{"compound": "α-quartz silica", "system": "arsenic–fluorine defect pair (As_Si–Fᵢ), charge -1, spin 1/2, about C1 symmetry, nucleus: F with 1 As at 1.84 Å, part of the defect, 1.84 Å from the atom with the most spin", "method": "r2SCAN on HSE06 geometries", "remark": "this charge is never the stable one; in a test radical the isotropic part was over 25% off the all-electron value", "isotropic ¹⁹F hyperfine coupling constant [MHz]": 322, "¹⁹F axial hyperfine parameter (A∥ − a_iso)/2 [MHz]": 164}